Simulation summary

When sodium thallium ruthenium bromide (NaTlRuBr<sub>6</sub>) (C2) is calculated with r2SCAN+rVV10, the electron mass (at 14° from the normal to the bc plane) is 9.0 m_e, the electron mass (at 14° from c) is 11 m_e and the electron mass (along b) is 12 m_e.
We ran r2SCAN shifted to the HSE06 gap on Ca<sub>7</sub>TaSi<sub>2</sub>N<sub>9</sub> (P2<sub>1</sub>/m) and found that its refractive index at long wavelengths is 2.23, its electronic permittivity is 4.98, its refractive index at 589 nm is 2.32, its birefringence at long wavelengths is 0.049, its birefringence at 589 nm is 0.078 and its Abbe number is 17.
We ran r²SCAN on intermetallic CoNi<sub>3</sub> (Pmm2) and found that its colour CIELAB (L*) is 87, its colour CIELAB (a*) is -1, its colour CIELAB (b*) is 2 and its colour CIELAB (C*) is 2.
When rubidium potassium silver antimonide (RbKAgSb) (P2<sub>1</sub>/m) is calculated with HSE06, the calculated band gap is 1.69 eV.
When MgPa8S17 (C2/m) is calculated with r²SCAN, the net moment is 0.31 μB per atom.
When Ca3NBr3 (P21/m) is calculated with r2SCAN+SOC, the r2SCAN gap with the coupling is 2.97 eV.
We ran HSE06 on CaLaFeVO<sub>6</sub> (P1) and found that its sizes of the largest moments within atomic spheres (Fe) is 3.98 μB, its sizes of the largest moments within atomic spheres (V) is 0.77 μB and its sizes of the largest moments within atomic spheres (O) is 0.10 μB.
When Bi<sub>5</sub>Se<sub>5</sub>S<sub>2</sub> (C2/m) is calculated with r2SCAN+rVV10, the states at Fermi level with spin-orbit coupling is 0.26 per eV per atom.
We ran r²SCAN on intermetallic Ir<sub>2</sub>Cu<sub>3</sub> (R-3m) and found that its mean Bader charge (Ir) is -0.30 e and its mean Bader charge (Cu) is 0.20 e.
When potassium europium iron hydride (KEuFeH<sub>6</sub>) (F-43m) is calculated with r²SCAN, the net moment is 0.67 μB per atom.
When intermetallic KNa<sub>9</sub>Tl<sub>3</sub> (C2/m) is calculated with r²SCAN, the calculated band gap is 0.00 eV.
When intermetallic PdCu (R-3m) is calculated with r²SCAN, the interband ε2 (0.5 eV) is 31, the interband ε2 (0.75 eV) is 33, the interband ε2 (1 eV) is 29, the interband ε2 (1.25 eV) is 26, the interband ε2 (1.5 eV) is 23 and the interband ε2 (2 eV) is 17.
When Ba6MgIn (I4/mmm) is calculated with r²SCAN, the log moment slope with log volume is 0.14 and the hydrostatic bulk modulus is 12.0 GPa.
We ran r2SCAN+rVV10 on Sr<sub>12</sub>As<sub>6</sub>N (R-3) and found that its energy of formation is -1.12 eV per atom.
We ran r²SCAN on CaCuO2 (P21/c) and found that its hole mass (at 6° from c) is 1.9 m_e, its hole mass (along b) is 2.4 m_e and its hole mass (at 6° from the normal to the bc plane) is 21 m_e.
When CoGe(BO<sub>3</sub>)<sub>2</sub> (R-3) is calculated with r2SCAN+U, the shear modulus is 98.5 GPa, the Young's modulus is 251 GPa, the Poisson ratio is 0.27, the density is 4.73 g/cm³, the hydrostatic bulk modulus is 177 GPa and the universal anisotropy index is 0.89.
We ran r2SCAN+U on LaCuFeO<sub>4</sub>(O<sub>2</sub>) (P1) and found that its elastic constant (C44) is 24.9 GPa, its elastic constant (C55) is 25.4 GPa, its elastic constant (C66) is 29.2 GPa, its elastic constant (C14) is 0.8 GPa, its elastic constant (C15) is -7.7 GPa and its elastic constant (C16) is -6.6 GPa.
We ran r2SCAN+rVV10 on Rb<sub>6</sub>SeI<sub>2</sub>Br<sub>2</sub> (C2/m) and found that its electrons per atom (filled shells, Rb 4p) is 6.0, its band centre from the valence band top (filled shells, Rb 4p) is -11.02 eV, its electrons per atom (filled shells, Se 4p) is 5.4, its band centre from the valence band top (filled shells, Se 4p) is -0.07 eV, its electrons per atom (filled shells, I 5p) is 5.7 and its band centre from the valence band top (filled shells, I 5p) is -2.21 eV.
When Ta4W2Ga3C3 (C2/c) is calculated with r²SCAN, the resistivity times mean free path along worst axis is 34.3 ×10⁻¹⁶ Ω m².
When rubidium niobium chloride (Rb<sub>2</sub>Nb<sub>3</sub>Cl<sub>9</sub>) (C2/m) is calculated with r2SCAN+rVV10 shifted to the HSE06 gap, the refractive index at 589 nm (nearly perpendicular to the ab plane) is 1.90, the refractive index at 589 nm (along b) is 1.90 and the refractive index at 589 nm (at 4° from a) is 2.02.
We ran r²SCAN on manganese rhodium phosphide (MnRhP<sub>2</sub>) (Pmc2<sub>1</sub>) and found that its mean Bader basin volume (Mn) is 9.6 Å³, its mean Bader basin volume (Rh) is 14.2 Å³ and its mean Bader basin volume (P) is 14.9 Å³.
When intermetallic Hf<sub>3</sub>Fe<sub>8</sub>Sn (R3m) is calculated with r²SCAN, the magnetisation is 1.07 T and the spin polarisation at Fermi level is -8 %.
When intermetallic BaAg<sub>2</sub>Zn<sub>2</sub> (I4/mmm) is calculated with r²SCAN, the volume is 23.1 Å³ per atom.
We ran r²SCAN on Sr2Cu2SbP (P-6m2) and found that its shear modulus is 38.0 GPa, its Young's modulus is 94.4 GPa, its Poisson ratio is 0.24, its density is 5.36 g/cm³, its hydrostatic bulk modulus is 59.1 GPa and its universal anisotropy index is 0.19.